DFT results

Calculations on the gas-phase dissociation Mo(CNMe) → Mo + CNMe (CNMe: methyl isocyanide) with PBE0-D3(BJ)//ωB97X-D3(BJ) (remark: not checked against measurements; a ground state's spin is unsure) yield a BDE(0 K) of 0.80 eV.